Calculated properties

## β-Si3N4 in P63/m, interstitial Fe, net spin 3 μB at charge -1 and 2 μB at charge -2, in a metastable form at charge -2
r2SCAN results
remark: such values missed their lab check
energy released on relaxing charge state -1 from the equilibrium geometry of charge state -2 to its own: 0.81 eV
Huang–Rhys factor on the q = -1 potential energy surface, starting from the q = -2 structure: 27
effective harmonic phonon energy of the q = -1 potential energy curve in the -1/-2 configuration coordinate diagram: 24 meV
energy released on relaxing charge state -2 from the equilibrium geometry of charge state -1 to its own: 0.68 eV
Huang–Rhys factor on the q = -2 potential energy surface, starting from the q = -1 structure: 21
effective harmonic phonon energy of the q = -2 potential energy curve in the -1/-2 configuration coordinate diagram: 25 meV

## dissociation of adsorbed SiHCl2 into adsorbed SiHCl and Cl on Mo(321)
r2SCAN+rVV10//rev-vdW-DF2 results
remark: not checked against measurements
Δ_rE for separately adsorbed species: -1.17 eV